Calculated properties

| Compound | Space group | System | Functional | Result |
|---|---|---|---|---|
| orthorhombic Al2 B3 N5 | No. 44 | -2% biaxial strain in the (001) plane | GGA-PBEsol | energy relative to the unstrained cell 10.62 meV/atom; mean in-plane stress, positive in tension -11.34 GPa |
| rhombohedral Bi2 Ge1 Sn1 Te5 | No. 160 | +1.6% uniaxial strain along [1-100] | rVV10 | energy relative to the unstrained cell 1.185 meV/atom; uniaxial stress, positive in tension 0.684 GPa |